Computed values

| Compound | System | Method | Remark | Initial-state contribution to the O 1s binding energy shift from the average over O atoms in the defect-free film [eV] | O 1s binding energy shift without final-state effects, relative to the same atom in the absence of the defect [eV] |
|---|---|---|---|---|---|
| a-In–Ga–Zn–O with cation ratio In:Ga:Zn = 4:2:3 | O atom (bonded to 2 In and 1 Zn; 3.24 Å from the defect) at interstitial H (charge -1; as H on metal; nearest metals Zn at 1.6 Å, Zn at 2.0 Å, Ga at 2.5 Å, In at 3.2 Å and In at 3.2 Å) | r²SCAN | not checked against measurements; a learned potential made the glass; usually not the lowest form at this charge; without the cell's charged background, about 0.2 eV higher per unit of positive charge; with the core hole its sign may differ | 0.01 | -0.09 |
| amorphous InGaZnO4 of low density (5.53 g/cm³) | O atom (bonded to 1 In, 1 Ga and 1 Zn; 3.49 Å from the defect) at an O vacancy (charge 0; the missing O was bonded to 2 In and 1 Ga; nearest metals In at 1.9 Å, In at 2.0 Å, Ga at 2.9 Å, Zn at 3.9 Å and Zn at 4.0 Å) | r²SCAN | not checked against measurements; a learned potential made the glass; with the core hole its sign may differ | 0.34 | 0.04 |
| amorphous Ga-Zn-O with Ga:Zn = 1:2 | O atom (bonded to 1 Ga and 3 Zn; 3.66 Å from the defect) at an O vacancy holding two H (charge 0; as two H on metals; the missing O was bonded to 2 Ga and 1 Zn; nearest metals Ga at 1.8 Å, Zn at 2.0 Å, Zn at 2.5 Å, Zn at 2.6 Å and Zn at 3.5 Å) | r²SCAN | not checked against measurements; a learned potential made the glass; includes a lasting rearrangement of the glass; with the core hole its sign may differ | 0.44 | 0.12 |
| a-In–Ga–Zn–O with cation ratio In:Ga:Zn = 1:2:1 | O atom (neighbours Ga at 1.84 Å (which has 4 O), Ga at 1.90 Å (4 O), In at 2.13 Å (5 O); 3.38 Å from the defect) at an O vacancy holding one H (charge -1; as H on metal; the missing O was bonded to 3 In and 1 Ga; nearest metals Ga at 2.3 Å, In at 2.3 Å, In at 2.4 Å, In at 2.5 Å and Zn at 3.1 Å) | r²SCAN | not checked against measurements; a learned potential made the glass; it may ionize in a larger cell; metals trap two of the electrons, and in HSE06 such forms are almost never as stable as charge +1; includes a lasting rearrangement of the glass; without the cell's charged background, about 0.2 eV higher per unit of positive charge; with the core hole its sign may differ | 0.02 | -0.66 |